Simulation summary

Formula  Case  Theory  Remark  Ti(film)–Sr(electrode) contacts per unit interface area [per nm²]  Shortest Ti(film)–Sr(electrode) distance [Å]  Average Ti–Sr contact length (Ti in the film, Sr in the electrode) [Å]  Ba(film)–Sr(electrode) contacts per unit interface area [per nm²]  Shortest Ba(film)–Sr(electrode) distance [Å]  Average Ba–Sr contact length (Ba in the film, Sr in the electrode) [Å]
shorted capacitor of tetragonal (P4mm) BaTiO3 (001) on SrO-ended SrRuO3(001) and under Al(001)  17 cation planes thick, ending in TiO2, cubic perovskite SrRuO3 and fcc Al strained to fit the film, abrupt single-domain model, polarized away from the top interface, at the interface that the polarization points toward  r2SCAN+rVV10  not checked against measurements; an electrode reconstructed  25.4  3.41  3.41  6.4  4.01  4.01